Relaxed structures from a DFT study of these cases:
- N on C's site with added H near the interface of nitrided SiO2 on the polar faces of 4H-SiC
- N on C's site near the interface of nitrided SiO2 on the polar faces of 4H-SiC

They can include metastable forms and reference structures, such as a clean host or a free molecule. Learned potentials proposed many of the starting structures, and made any amorphous part.

A periodic cell (C82H4N14O62Si122, charge +1, net moment 1 μB), relaxed in r2SCAN:
284
Lattice="11.0972 0 0 -0.4268 11.089 0 -0.4669 -0.38 26.8402" pbc="T T T"
C 7.988 0.708 0.541
C 2.029 2.066 0.711
C 3.289 7.296 0.693
C 0.211 7.956 0.686
C 10.131 2.946 0.792
C 6.345 6.522 0.753
N 5.008 1.385 0.922
C 1.219 5.066 0.863
N 8.379 8.794 0.886
N 5.409 9.574 0.865
N 2.453 10.257 0.941
N 10.546 10.978 0.896
N 7.098 3.616 0.97
N 4.196 4.293 0.973
N 9.255 5.832 1.008
Si 7.107 10.015 1.245
Si 9.731 1.143 1.299
Si 6.684 1.91 1.343
Si 5.031 7.86 1.272
Si 1.997 8.559 1.327
Si 10.05 9.296 1.289
Si 1.579 0.332 1.352
Si 3.759 2.597 1.353
Si 0.766 3.339 1.417
Si 8.781 4.143 1.423
Si 5.845 4.785 1.43
Si 2.947 5.524 1.422
Si 8.053 7.084 1.398
Si 4.143 10.765 1.353
Si -0.153 6.258 1.463
C 1.581 0.386 3.247
C 9.686 1.14 3.208
C 6.714 1.865 3.238
C 4.997 7.78 3.196
C 1.996 8.506 3.23
C 10.13 9.246 3.209
C 7.133 10.035 3.182
C 4.147 10.741 3.246
C 3.716 2.6 3.254
C 0.749 3.342 3.288
C 8.835 4.096 3.295
C 5.86 4.836 3.3
C 2.885 5.573 3.295
C -0.114 6.296 3.318
C 7.984 7.065 3.277
Si 8.841 10.494 3.836
Si 6.283 0.148 3.865
Si 3.291 0.879 3.877
Si 0.302 1.613 3.871
Si 8.412 2.361 3.879
Si 5.431 3.098 3.889
Si 2.456 3.837 3.904
Si 10.551 4.569 3.914
Si 7.561 5.336 3.914
Si 4.587 6.07 3.898
Si 1.596 6.797 3.905
Si 9.694 7.546 3.899
Si 6.703 8.304 3.852
Si 3.714 9.013 3.854
Si 0.726 9.746 3.865
C 6.286 0.147 5.772
C 3.295 0.884 5.778
C 0.301 1.617 5.768
C 8.419 2.359 5.778
C 5.438 3.101 5.784
C 2.45 3.844 5.793
C 10.553 4.579 5.798
C 7.562 5.331 5.8
C 4.584 6.07 5.791
C 1.593 6.805 5.808
C 9.692 7.544 5.791
C 6.699 8.288 5.768
C 3.716 9.013 5.773
C 0.731 9.746 5.774
C 8.841 10.486 5.75
Si 1.582 0.386 6.37
Si 9.693 1.116 6.381
Si 6.715 1.869 6.401
Si 3.733 2.612 6.396
Si 0.738 3.344 6.393
Si 8.839 4.091 6.397
Si 5.857 4.832 6.413
Si 2.881 5.571 6.409
Si -0.125 6.312 6.405
Si 7.983 7.055 6.411
Si 5 7.789 6.407
Si 2.014 8.529 6.418
Si 10.119 9.264 6.401
Si 7.134 10.004 6.393
Si 4.154 10.743 6.382
C 1.585 0.39 8.264
C 9.697 1.107 8.269
C 6.719 1.872 8.297
C 3.738 2.616 8.283
C 0.736 3.345 8.278
C 8.835 4.094 8.276
C 5.853 4.829 8.309
C 2.878 5.573 8.294
C -0.127 6.318 8.288
C 7.986 7.049 8.312
C 4.995 7.783 8.308
C 10.123 9.265 8.305
C 7.13 9.999 8.296
C 4.158 10.749 8.292
C 2.016 8.547 8.362
Si -0.113 -0.103 8.919
Si 7.993 0.632 8.924
Si 5.015 1.392 8.918
Si 2.038 2.107 8.87
Si 10.096 2.842 8.86
Si 7.139 3.602 8.929
Si 4.15 4.338 8.944
Si 1.164 5.097 8.883
Si 9.271 5.807 8.933
Si 6.278 6.551 8.942
Si 8.413 8.774 8.935
Si 5.426 9.498 8.928
Si 2.452 10.299 8.854
Si 3.295 7.284 8.954
Si 0.29 8.027 8.951
C 2.052 2.092 10.739
C 10.087 2.826 10.715
C 1.159 5.088 10.746
N 2.505 10.515 10.744
C -0.074 -0.11 10.834
C 7.997 0.627 10.827
C 5.014 1.387 10.82
C 7.141 3.598 10.828
C 9.258 5.782 10.839
C 6.275 6.549 10.843
C 8.411 8.779 10.835
C 5.386 9.488 10.835
C 4.157 4.316 10.857
C 3.312 7.223 10.856
C 0.22 7.99 10.854
H 2.281 9.556 11.056
Si 0.723 3.336 11.158
Si 9.715 1.137 11.439
Si 6.72 1.883 11.441
Si 8.861 4.051 11.444
Si 7.991 7.04 11.446
Si 1.566 0.477 11.504
Si 3.717 2.607 11.464
Si 5.869 4.821 11.485
Si 2.838 5.493 11.516
Si -0.139 6.227 11.518
Si 4.988 7.746 11.506
Si 10.113 9.276 11.492
Si 7.118 9.997 11.456
Si 4.212 10.787 11.457
Si 1.823 7.859 11.737
C 0.732 3.311 12.885
C 9.724 1.151 13.338
C 6.681 1.871 13.308
C 7.994 7.046 13.311
C 7.101 9.996 13.34
C 4.116 10.695 13.323
C 3.691 2.594 13.368
C 8.896 4.029 13.364
C 5.906 4.82 13.399
C 4.962 7.71 13.422
C 10.108 9.295 13.396
C 1.604 0.389 13.463
C 2.83 5.467 13.465
C -0.146 6.22 13.486
C 1.956 8.445 13.456
Si 6.251 0.15 13.947
Si 0.351 1.818 13.902
Si 8.401 2.34 13.935
Si 2.213 3.706 13.909
Si -0.386 4.353 13.925
Si 7.664 5.317 13.94
Si 3.682 8.963 13.944
Si 3.334 0.879 14.004
Si 5.424 3.118 14
Si 9.667 7.563 13.984
Si 6.696 8.251 13.983
Si 8.795 10.537 13.956
Si 4.557 5.943 14.077
Si 0.705 9.722 14.091
Si 1.556 6.674 14.155
C 0.735 3.257 15.21
H 6.704 8.253 15.462
O 3.63 0.951 15.623
O 8.38 2.169 15.571
O 7.959 5.439 15.551
O 3.484 8.946 15.565
O 8.538 10.72 15.586
N 6.283 0.395 15.685
O 4.571 5.681 15.715
N 9.499 7.768 15.69
N 5.368 3.093 15.757
N 0.732 9.418 15.833
N 1.64 6.769 15.917
Si 7.907 0.735 16.206
Si 5.044 1.454 16.303
H 0.72 3.217 16.299
Si 2.135 8.428 16.321
Si 8.987 6.308 16.457
O 10.36 5.434 16.724
Si -0.629 8.77 16.724
Si 5.018 4.488 16.753
Si 0.606 6.244 17.227
O 6.133 5.156 17.73
O 0.024 7.681 17.747
O 7.889 0.852 17.78
O 3.912 3.923 17.835
O 8.22 6.765 17.77
O 2.592 8.432 17.844
O 9.749 9.692 17.837
O 4.889 1.505 17.914
Si 6.872 6.341 18.548
O 1.158 5.646 18.644
O 5.949 7.665 18.702
O 0.283 0.643 18.827
Si 3.989 2.585 18.766
O 2.506 1.99 18.974
Si 10.007 10.471 19.23
Si 7.61 0.379 19.296
O 6.022 10.33 19.342
Si 2.467 8.855 19.387
O 2.079 10.424 19.396
Si 1.717 0.739 19.584
O 9 -0.236 19.798
Si 5.533 8.825 19.761
O 7.433 5.807 19.956
O 3.945 8.765 20.018
O 7.403 1.736 20.142
O 10.139 6.218 20.133
Si 0.68 6.374 20.058
O 1.427 7.835 20.111
O 4.627 2.805 20.221
O -0.382 9.805 20.565
Si 8.805 5.517 20.771
O 8.927 3.889 20.873
O 1.403 0.866 21.181
O 6.231 8.431 21.156
Si 7.915 2.708 21.349
O 1.194 5.643 21.41
Si 5.125 2.619 21.747
Si 0.203 10.668 21.837
O 6.545 3.386 21.911
O 5.434 1.074 22.154
O 8.576 6.137 22.235
O 7.587 10.422 22.158
O 8.647 1.83 22.5
Si 6.601 9.2 22.513
O 10.518 0.032 22.782
O 3.978 3.126 22.751
O 1.261 9.899 22.797
Si 8.963 0.321 23.001
Si 1.296 5.781 23.012
O 5.302 9.807 23.253
O 2.355 6.921 23.446
Si 5.274 0.237 23.532
Si 7.728 6.612 23.503
O 7.336 8.166 23.468
O 1.827 4.374 23.573
O 6.396 5.705 23.667
O -0.097 6.138 23.738
O 3.712 0.228 23.865
Si 3.186 3.662 24.043
Si 2.033 10.356 24.155
O 8.614 0.007 24.57
O 4.594 7.32 24.709
O 6.132 0.87 24.776
O 4.202 4.679 24.787
Si 5.298 5.861 24.83
O 8.632 6.536 24.823
Si 2.996 7.527 24.791
O 2.574 9.061 24.934
O 1.502 0.128 25.125
O 2.657 2.528 25.072
Si 10.124 6.056 25.096
O -0.053 2.161 25.203
O 8.269 2.37 25.344
Si 7.596 0.869 25.503
O 9.985 4.473 25.462
Si 1.424 1.652 25.672
Si 9.735 2.914 25.81
O 2.524 6.705 26.12
O -0.285 7.15 26.12
O 6.138 5.86 26.208
H 0.797 4.695 26.613

A periodic cell (C82H4N14O62Si122, charge +1, net moment 1 μB), relaxed in r2SCAN:
284
Lattice="11.0972 0 0 -0.4268 11.089 0 -0.4669 -0.38 26.8402" pbc="T T T"
C 7.993 0.694 0.55
C 2.033 2.049 0.719
C 3.292 7.278 0.695
C 0.215 7.938 0.688
C 10.136 2.93 0.802
C 6.349 6.504 0.755
N 5.013 1.368 0.93
C 1.222 5.046 0.869
N 8.383 8.776 0.891
N 5.414 9.557 0.87
N 2.457 10.24 0.948
N 10.551 10.961 0.905
N 7.103 3.598 0.977
N 4.201 4.273 0.978
N 9.257 5.813 1.012
Si 9.737 1.127 1.31
Si 5.035 7.842 1.274
Si 2.001 8.54 1.33
Si 10.054 9.279 1.295
Si 7.112 9.999 1.251
Si 1.584 0.315 1.361
Si 6.689 1.893 1.352
Si 3.764 2.577 1.362
Si 0.77 3.32 1.429
Si 8.784 4.125 1.432
Si 5.85 4.766 1.436
Si 2.952 5.503 1.424
Si 8.057 7.066 1.402
Si 4.147 10.748 1.36
Si -0.152 6.239 1.465
C 9.694 1.124 3.222
C 6.719 1.847 3.248
C 5.003 7.761 3.196
C 2 8.485 3.233
C 10.135 9.229 3.215
C 7.139 10.018 3.187
C 1.587 0.367 3.257
C 3.72 2.579 3.265
C 0.753 3.321 3.301
C 8.839 4.078 3.304
C 5.864 4.816 3.306
C 2.89 5.55 3.296
C -0.113 6.276 3.32
C 7.989 7.046 3.282
C 4.151 10.723 3.253
Si 8.847 10.477 3.845
Si 6.288 0.13 3.872
Si 3.295 0.858 3.891
Si 0.311 1.591 3.892
Si 8.416 2.343 3.891
Si 5.433 3.078 3.899
Si 2.461 3.816 3.913
Si 10.554 4.55 3.923
Si 7.564 5.318 3.921
Si 4.591 6.051 3.901
Si 1.599 6.772 3.901
Si 9.699 7.529 3.904
Si 6.708 8.287 3.854
Si 3.721 8.993 3.854
Si 0.731 9.728 3.873
C 6.293 0.129 5.777
C 3.301 0.859 5.796
C 0.315 1.591 5.799
C 8.422 2.342 5.791
C 5.437 3.082 5.795
C 2.454 3.819 5.802
C 10.556 4.557 5.809
C 7.564 5.316 5.807
C 4.587 6.051 5.794
C 1.595 6.771 5.794
C 9.698 7.53 5.798
C 6.705 8.273 5.77
C 3.724 8.989 5.767
C 0.739 9.724 5.781
C 8.849 10.472 5.758
Si 1.598 0.352 6.411
Si 9.698 1.101 6.399
Si 6.715 1.851 6.411
Si 3.732 2.588 6.413
Si 0.743 3.325 6.413
Si 8.839 4.077 6.407
Si 5.859 4.813 6.418
Si 2.884 5.546 6.409
Si -0.121 6.293 6.406
Si 7.987 7.042 6.414
Si 5.007 7.77 6.407
Si 2.02 8.489 6.396
Si 10.127 9.252 6.41
Si 7.143 9.989 6.398
Si 4.164 10.716 6.387
C 1.619 0.333 8.337
C 9.701 1.101 8.287
C 6.71 1.855 8.309
C 3.73 2.589 8.304
C 0.739 3.326 8.302
C 8.83 4.087 8.286
C 5.851 4.812 8.313
C 2.885 5.542 8.295
C -0.125 6.304 8.291
C 7.991 7.042 8.314
C 5.007 7.763 8.307
C 2.023 8.476 8.301
C 10.133 9.263 8.316
C 7.147 9.988 8.3
C 4.176 10.71 8.292
Si 7.99 0.625 8.934
Si 5 1.357 8.927
Si 2.031 2.074 8.912
Si 10.092 2.839 8.875
Si 7.133 3.588 8.936
Si 1.168 5.09 8.894
Si 9.273 5.804 8.933
Si 6.285 6.535 8.943
Si 3.31 7.247 8.942
Si 0.301 8.02 8.937
Si 8.427 8.767 8.942
Si 5.454 9.475 8.932
Si 2.498 10.171 8.861
Si -0.11 -0.104 8.956
Si 4.151 4.312 8.951
C 10.067 2.857 10.731
N 2.708 9.955 10.697
C 7.953 0.641 10.836
C 4.952 1.337 10.829
C 2.008 2.135 10.78
C 7.125 3.595 10.836
C 1.159 5.141 10.764
C 9.275 5.817 10.842
C 6.287 6.535 10.843
C 8.438 8.784 10.841
C 5.464 9.456 10.842
C -0.171 -0.061 10.87
C 4.148 4.309 10.865
C 3.312 7.223 10.859
C 0.31 8.061 10.851
H 1.984 10.663 11.124
Si 0.694 3.397 11.182
Si 6.672 1.876 11.448
Si 7.994 7.056 11.448
Si 4.235 10.689 11.449
Si 9.645 1.18 11.458
Si 3.687 2.598 11.485
Si 8.848 4.083 11.454
Si 5.861 4.82 11.491
Si 2.851 5.517 11.502
Si -0.123 6.307 11.497
Si 5.009 7.731 11.502
Si 2.027 8.4 11.475
Si 10.126 9.302 11.498
Si 7.146 9.997 11.465
Si 1.285 0.713 11.742
C 0.698 3.357 12.914
C 6.65 1.899 13.315
C 7.987 7.078 13.313
C 1.965 8.531 13.343
C 4.095 10.719 13.323
C 9.685 1.204 13.36
C 3.66 2.628 13.39
C 8.877 4.076 13.377
C 5.888 4.844 13.406
C 2.812 5.522 13.438
C -0.141 6.292 13.447
C 4.961 7.732 13.422
C 10.099 9.339 13.4
C 7.094 10.024 13.351
C 1.514 0.489 13.63
Si 8.366 2.386 13.95
Si 2.186 3.768 13.921
Si -0.405 4.436 13.929
Si 7.641 5.355 13.946
Si 3.677 8.992 13.932
Si 6.234 0.176 13.951
Si 3.306 0.913 14.027
Si 0.288 1.911 14.006
Si 5.399 3.144 14.01
Si 9.659 7.611 13.977
Si 6.689 8.279 13.989
Si 8.782 10.578 13.967
Si 4.54 5.974 14.075
Si 1.555 6.756 14.091
Si 0.694 9.769 14.096
C 0.699 3.392 15.244
H 6.695 8.274 15.468
O 3.472 8.96 15.549
O 3.632 0.966 15.64
O 8.349 2.208 15.587
O 7.933 5.484 15.557
O 8.538 10.758 15.599
N 6.277 0.413 15.692
O 4.537 5.689 15.711
N 9.488 7.808 15.684
N 5.357 3.114 15.766
N 0.734 9.439 15.828
N 1.625 6.819 15.863
Si 7.897 0.763 16.215
Si 5.043 1.474 16.313
H 0.686 3.384 16.332
Si 2.131 8.454 16.316
Si 8.966 6.354 16.454
O 10.339 5.479 16.709
Si -0.63 8.801 16.718
Si 5.003 4.508 16.757
Si 0.601 6.276 17.189
O 6.123 5.185 17.721
O 0.032 7.709 17.731
O 7.879 0.87 17.79
O 8.204 6.81 17.772
O 2.603 8.433 17.834
O 9.759 9.72 17.837
O 4.894 1.524 17.924
O 3.91 3.941 17.851
Si 6.863 6.362 18.548
O 1.156 5.668 18.605
O 5.931 7.677 18.715
O 0.27 0.675 18.848
Si 3.99 2.599 18.778
O 2.507 2.002 18.982
Si 10.004 10.49 19.238
Si 7.603 0.388 19.303
O 6.012 10.343 19.349
Si 2.46 8.864 19.376
O 2.059 10.43 19.367
Si 1.714 0.752 19.587
O 8.99 -0.237 19.799
Si 5.521 8.84 19.771
O 7.435 5.808 19.944
Si 0.68 6.376 20.035
O 3.931 8.787 20.024
O 10.14 6.212 20.115
O 1.42 7.841 20.094
O 7.401 1.741 20.154
O 4.63 2.812 20.233
O -0.382 9.817 20.567
Si 8.805 5.52 20.762
O 8.926 3.892 20.876
O 1.421 0.864 21.189
O 6.22 8.442 21.164
Si 7.917 2.712 21.359
O 1.197 5.65 21.391
Si 5.13 2.615 21.757
Si 0.209 10.671 21.842
O 6.547 3.387 21.924
O 5.44 1.07 22.163
O 8.576 6.145 22.223
O 7.594 10.421 22.165
O 8.652 1.832 22.508
Si 6.606 9.202 22.522
O 10.525 0.04 22.787
O 3.981 3.113 22.761
O 1.263 9.896 22.801
Si 8.969 0.323 23.008
Si 1.298 5.776 22.997
O 5.311 9.807 23.27
O 2.357 6.912 23.443
Si 5.278 0.236 23.543
Si 7.731 6.608 23.499
O 7.341 8.162 23.471
O 1.83 4.366 23.553
O 6.397 5.703 23.665
O -0.094 6.125 23.731
O 3.716 0.222 23.873
Si 3.183 3.657 24.044
Si 2.037 10.348 24.16
O 8.618 0.004 24.575
O 4.595 7.312 24.713
O 6.135 0.87 24.788
O 4.199 4.675 24.787
Si 5.3 5.853 24.831
O 8.638 6.52 24.816
Si 2.996 7.515 24.791
O 2.575 9.05 24.935
O 1.507 0.119 25.132
O 2.65 2.529 25.077
Si 10.131 6.043 25.092
O -0.052 2.146 25.211
O 8.271 2.364 25.355
Si 7.6 0.862 25.513
O 9.993 4.461 25.465
Si 1.426 1.642 25.68
Si 9.739 2.903 25.82
O 2.523 6.692 26.121
O -0.283 7.135 26.121
O 6.141 5.844 26.209
H 0.796 4.67 26.619

A periodic cell (C82H4N14O62Si122, charge +1, net moment 1 μB), relaxed in r2SCAN:
284
Lattice="11.0972 0 0 -0.4268 11.089 0 -0.4669 -0.38 26.8402" pbc="T T T"
C 7.988 0.709 0.543
C 2.029 2.067 0.711
C 3.29 7.296 0.691
C 0.212 7.957 0.684
C 10.132 2.947 0.793
C 6.346 6.523 0.751
N 5.008 1.386 0.921
C 1.219 5.067 0.863
N 8.378 8.796 0.887
N 5.409 9.575 0.865
N 2.454 10.258 0.942
N 10.547 10.979 0.897
N 7.098 3.616 0.97
N 4.196 4.293 0.972
N 9.255 5.833 1.006
Si 7.107 10.017 1.247
Si 9.731 1.144 1.301
Si 6.684 1.91 1.343
Si 5.032 7.861 1.271
Si 1.998 8.559 1.326
Si 10.05 9.297 1.289
Si 1.58 0.333 1.353
Si 3.76 2.597 1.353
Si 0.767 3.34 1.418
Si 8.781 4.144 1.422
Si 5.845 4.786 1.429
Si 2.948 5.524 1.421
Si 8.053 7.085 1.398
Si 4.143 10.766 1.353
Si -0.154 6.259 1.462
C 1.583 0.387 3.248
C 9.687 1.143 3.211
C 6.712 1.864 3.239
C 4.998 7.782 3.195
C 1.997 8.506 3.229
C 10.129 9.248 3.209
C 7.132 10.037 3.184
C 4.147 10.741 3.246
C 3.717 2.601 3.255
C 0.749 3.343 3.289
C 8.835 4.098 3.294
C 5.859 4.837 3.299
C 2.885 5.573 3.294
C -0.115 6.297 3.318
C 7.985 7.067 3.277
Si 8.841 10.495 3.837
Si 6.28 0.148 3.871
Si 3.294 0.879 3.878
Si 0.304 1.614 3.874
Si 8.409 2.364 3.876
Si 5.43 3.099 3.889
Si 2.457 3.838 3.905
Si 10.551 4.57 3.915
Si 7.56 5.338 3.912
Si 4.587 6.072 3.897
Si 1.595 6.796 3.903
Si 9.694 7.549 3.901
Si 6.703 8.306 3.852
Si 3.715 9.014 3.854
Si 0.725 9.747 3.865
C 6.279 0.145 5.783
C 3.301 0.885 5.779
C 0.307 1.617 5.774
C 8.412 2.364 5.771
C 5.437 3.103 5.784
C 2.452 3.845 5.795
C 10.552 4.578 5.8
C 7.561 5.335 5.797
C 4.584 6.072 5.791
C 1.591 6.802 5.803
C 9.692 7.549 5.796
C 6.699 8.291 5.768
C 3.716 9.013 5.773
C 0.731 9.747 5.774
C 8.839 10.491 5.752
Si 1.596 0.383 6.372
Si 9.688 1.127 6.37
Si 6.711 1.87 6.404
Si 3.735 2.613 6.397
Si 0.741 3.346 6.398
Si 8.834 4.095 6.393
Si 5.857 4.833 6.411
Si 2.881 5.573 6.409
Si -0.126 6.313 6.405
Si 7.981 7.058 6.41
Si 5 7.791 6.408
Si 2.013 8.525 6.41
Si 10.119 9.271 6.406
Si 7.133 10.005 6.397
Si 4.144 10.737 6.398
C 9.687 1.131 8.247
C 1.608 0.382 8.267
C 6.711 1.869 8.303
C 3.743 2.617 8.284
C 0.742 3.347 8.288
C 8.827 4.1 8.27
C 5.853 4.83 8.306
C 2.881 5.574 8.296
C -0.131 6.321 8.289
C 7.984 7.054 8.31
C 4.997 7.784 8.309
C 2.011 8.527 8.336
C 10.124 9.287 8.323
C 7.131 10.001 8.302
C 4.139 10.733 8.324
Si -0.107 -0.052 8.871
Si 7.994 0.637 8.923
Si 5.004 1.381 8.928
Si 2.049 2.101 8.875
Si 10.093 2.859 8.855
Si 7.134 3.601 8.929
Si 4.151 4.34 8.943
Si 1.167 5.105 8.892
Si 9.266 5.811 8.928
Si 6.276 6.55 8.944
Si 0.289 8.033 8.942
Si 8.414 8.776 8.939
Si 5.428 9.496 8.939
Si 2.434 10.246 8.911
Si 3.297 7.285 8.951
C -0.037 0.118 10.748
C 2.077 2.068 10.743
C 10.084 2.875 10.709
C 8.006 0.631 10.828
C 4.984 1.359 10.829
C 7.132 3.593 10.83
C 1.172 5.096 10.756
C 9.262 5.796 10.832
C 6.258 6.531 10.844
C 0.329 7.995 10.84
C 8.358 8.745 10.833
C 5.398 9.486 10.845
C 4.146 4.337 10.857
C 3.28 7.294 10.864
N 2.426 10.237 10.862
H 10.228 10.248 11.046
Si 0.738 3.335 11.153
Si 9.704 1.212 11.438
Si 6.707 1.869 11.445
Si 8.858 4.073 11.444
Si 1.616 0.437 11.514
Si 3.717 2.617 11.469
Si 5.86 4.814 11.489
Si 2.841 5.542 11.499
Si -0.13 6.247 11.522
Si 7.965 7.008 11.471
Si 4.99 7.745 11.507
Si 1.983 8.474 11.501
Si 7.12 10.003 11.468
Si 4.165 10.734 11.466
Si 9.968 8.67 11.739
C 0.738 3.31 12.879
C 9.727 1.163 13.333
C 6.681 1.874 13.311
C 7.962 7.033 13.343
C 7.104 9.999 13.349
C 4.122 10.703 13.336
C 3.69 2.603 13.373
C 8.899 4.04 13.366
C 5.899 4.817 13.404
C 2.826 5.495 13.435
C 4.96 7.716 13.425
C 1.963 8.491 13.363
C 1.602 0.394 13.47
C -0.12 6.217 13.477
C 10.102 9.3 13.473
Si 0.359 1.823 13.9
Si 8.403 2.35 13.936
Si 2.214 3.723 13.899
Si -0.371 4.356 13.923
Si 3.68 8.973 13.938
Si 6.253 0.155 13.952
Si 3.335 0.886 14.01
Si 5.421 3.118 14.005
Si 7.652 5.308 13.96
Si 9.66 7.531 13.991
Si 6.686 8.253 14.002
Si 8.794 10.552 13.96
Si 4.552 5.951 14.071
Si 1.569 6.713 14.106
Si 0.714 9.731 14.094
C 0.745 3.262 15.204
H 6.687 8.275 15.482
O 3.63 0.956 15.63
O 8.378 2.181 15.572
O 7.963 5.411 15.57
O 3.475 8.953 15.554
O 8.54 10.737 15.59
N 6.285 0.4 15.691
O 4.553 5.672 15.708
N 9.497 7.739 15.704
N 5.369 3.094 15.761
N 0.733 9.42 15.832
N 1.646 6.796 15.875
Si 7.908 0.747 16.21
Si 5.045 1.456 16.308
H 0.731 3.225 16.292
Si 2.135 8.44 16.322
Si 8.996 6.282 16.47
O 10.383 5.42 16.715
Si -0.63 8.756 16.718
Si 5.01 4.489 16.753
Si 0.627 6.245 17.2
O 6.121 5.162 17.73
O 0.048 7.677 17.735
O 7.89 0.863 17.785
O 3.907 3.921 17.836
O 8.238 6.73 17.791
O 2.608 8.43 17.839
O 9.749 9.672 17.838
O 4.891 1.505 17.919
O 1.178 5.648 18.621
Si 6.876 6.332 18.555
O 5.969 7.668 18.701
O 0.291 0.627 18.818
Si 3.989 2.584 18.77
O 2.508 1.985 18.98
Si 10.011 10.459 19.227
Si 7.616 0.38 19.298
O 6.027 10.332 19.342
Si 2.477 8.849 19.384
O 2.089 10.418 19.398
Si 1.721 0.73 19.583
O 9.006 -0.241 19.793
Si 5.544 8.824 19.76
O 7.429 5.795 19.966
Si 0.689 6.366 20.04
O 3.955 8.756 20.015
O 10.147 6.205 20.118
O 1.434 7.829 20.102
O 7.412 1.734 20.15
O 4.633 2.808 20.222
O -0.379 9.795 20.564
Si 8.811 5.515 20.768
O 8.934 3.888 20.881
O 1.4 0.859 21.178
O 6.239 8.431 21.157
Si 7.922 2.707 21.356
O 1.199 5.641 21.399
Si 5.13 2.616 21.748
Si 0.204 10.66 21.835
O 6.55 3.383 21.916
O 5.435 1.071 22.153
O 8.588 6.146 22.23
O 7.587 10.427 22.159
O 8.657 1.831 22.508
Si 6.606 9.202 22.514
O 10.52 0.023 22.783
O 3.982 3.122 22.751
O 1.264 9.896 22.797
Si 8.968 0.32 23.005
Si 1.3 5.78 23.003
O 5.305 9.805 23.253
O 2.358 6.92 23.44
Si 5.276 0.235 23.531
Si 7.736 6.616 23.499
O 7.344 8.17 23.468
O 1.833 4.374 23.565
O 6.402 5.71 23.663
O -0.091 6.135 23.734
O 3.715 0.225 23.867
Si 3.19 3.662 24.041
Si 2.035 10.354 24.155
O 8.618 0.005 24.573
O 4.596 7.32 24.704
O 6.135 0.869 24.775
O 4.208 4.679 24.783
Si 5.303 5.863 24.826
O 8.638 6.535 24.819
Si 2.997 7.525 24.787
O 2.574 9.058 24.934
O 1.505 0.129 25.125
O 2.657 2.531 25.071
Si 10.131 6.055 25.092
O -0.052 2.159 25.202
O 8.27 2.369 25.345
Si 7.598 0.868 25.504
O 9.989 4.472 25.46
Si 1.426 1.653 25.671
Si 9.737 2.913 25.81
O 2.527 6.702 26.118
O -0.282 7.15 26.119
O 6.141 5.863 26.206
H 0.796 4.694 26.613
